Computed values

## barium osmium oxide (BaOsO$_{5}$) (space group Imm2)
r2SCAN results
average QTAIM atomic volume of Ba: 26.1 Å³
average QTAIM atomic volume of Os: 10.1 Å³
average QTAIM atomic volume of O: 17.6 Å³